Simulation summary

Crystal & Space group & Case & Method & Result \\
\hline
Ag₈SF₆ & #148 & - & r²SCAN+rVV10 & formation energy -0.98 eV/atom \\
CuGe₃SbSe₅ & #156 & - & HSE06 & calculated minimum direct band gap 0.53 eV; ρ_calc 5.79 g/cm^3; energy above the convex hull of competing phases 113 meV per atom \\
TiV₂Cu & #129 & - & r2SCAN & maximum local magnetic moment 1.40 Bohr magnetons; net magnetization 0.00 T; Fermi-level spin polarization magnitude 0.00 %; FM stabilisation energy against the most favourable competing order -22 meV per magnetic atom \\
AgZn₂InSe₄ & #121 & - & r2SCAN & formation energy -0.68 eV/atom \\
Li₂PtAl₃O₆ & #194 & - & r2SCAN & ΔR between polarizations at 633 nm 3 points; avg. imaginary dielectric constant from band-to-band transitions (800–2500 nm) 2.8; spectrally averaged (700–1350 nm) volume-normalised absorption of a small nanosphere in water 21.3 μm² per μm³; spectrally averaged (400–700 nm) volume-normalised absorption of a small nanosphere in water 13.9 μm² per μm³ \\
Ta5N6 & P63/mcm & (11-20) surface & r2SCAN & WF 3.84 eV \\
Rb₂Tl₂PdSn₂Te₉ & #69 & - & r²SCAN+rVV10 & bulk elastic modulus 24 GPa \\
GaSnNbO6 & I-4 & - & r2SCAN & atomic volume 11.3 Å³ per atom \\
Rb₂CdZn₂GeTe₆ & #15 & - & r2SCAN & atomic volume 36.2 Å³ per atom \\
Bi₄WMoO₁₂ & #4 & - & r²SCAN, an upper bound & polar well depth 7.2 meV per atom; barrier height ΔE for switching the polarization from +P to −P 40.8 meV per atom \\
LuIr₃Te₂ & #164 & - & r²SCAN+D4 & atomic volume 20.4 Å³ per atom \\
GaSi₂PO₂N₄ & #4 & - & r2SCAN & net spin moment 0.00 μ_B/atom \\